Computed values

crystal; space group; system; theory; remark; result
monoclinic hafnium dioxide; P21/c; ruthenium at the hafnium position, charge -3, spin 1/2, about C1 symmetry, nucleus: O with 3 Hf at 2.02 to 2.12 Å, 2.99 Å from the atom with the most spin; r²SCAN on HSE06 geometries; "this charge is never the stable one; in a test radical the isotropic part was over 25% off the all-electron value"; "isotropic hyperfine parameter a for ¹⁷O -12.4 MHz; ¹⁷O anisotropic hfi parameter (A∥ − a)/2 -3.53 MHz"
α-quartz SiO2; P3221; F on O's site next to Ge on Si's site, charge 0, spin 1/2, about C1 symmetry, nucleus: O with 1 Si at 1.62 Å and 1 Ge at 1.76 Å, 1.76 Å from the atom with the most spin, mean of 2 alike; DD-PBE0 on HSE06 geometries; -; "isotropic hyperfine parameter a for ¹⁷O -53.1 MHz; ¹⁷O anisotropic hfi parameter (A∥ − a)/2 -18.8 MHz; quadrupolar coupling constant χ of oxygen-17 -5.64 MHz; local spin population from Voronoi analysis 0.104 electrons"